Computed values

Compound, Symmetry, Case, Theory, Remark, Result, expt.
InGaAl2Sb4, P-42m, -, GGA-PBEsol, -, formation energy -0.10 eV/atom, -
Ga3AlBP5, Imm2, -, PET-MAD-S 1.6 (machine-learned potential), without LO-TO splitting, highest zone-center phonon frequency 646 cm-1, -
Ta4AlW5, P4/mmm, -, PET-OMAD-S (machine-learned potential), -, lowest optical phonon at the zone centre (negative if imaginary) 44.16 cm⁻¹, -
TaPt, P4/mmm, -, r²SCAN, -, lattice constant a 2.803 Å; lattice constant c 4.103 Å; density 19.37 g/cm³; mean distance to the nearest neighbour 2.803 Å, -
HfN (hafnium mononitride), P6_3/mmc, -, WC, -, formation energy -2.12 eV/atom, "HfN (cubic, Fm-3m): formation enthalpy -369 kJ/mol (298 K)"
ZnCdSn3O8, Cm, "+1.5% uniaxial strain along [010], other dimensions held", GGA-PBEsol, doubtful, static dielectric constant 12.3, -
Cu2B2SSe3, C2, -, optPBE-vdW, -, shear modulus (Hill average) 47.68 GPa; Young's modulus (Hill average) 121.4 GPa; Poisson's ratio (Hill average) 0.274; longitudinal speed of sound in a polycrystal 5.445 km/s; transverse speed of sound in a polycrystal 3.040 km/s; elastic Debye temperature 393.4 K, -
TiZr2N, Immm, -, r²SCAN, -, calculated band gap 0.00 eV, -